| crystal | method | remark | thermodynamic threshold energy at 0 K [eV] |
|---|---|---|---|
| dissociative electron capture by gaseous SiClBr2 to give SiClBr⁻ and atomic bromine | ωB97M-V//ωB97X-D3(BJ) | not checked against measurements | 0.75 |